{"compound": "Cd3HgTe4", "space_group": "R3m", "method": "r2SCAN meta-GGA", "volume [Å³ per atom]": 35.3}
{"compound": "Sn7C", "space_group": "Pmm2", "method": "DFT-LDA", "lowest optical phonon at the zone centre (negative if imaginary) [cm⁻¹]": 38.55}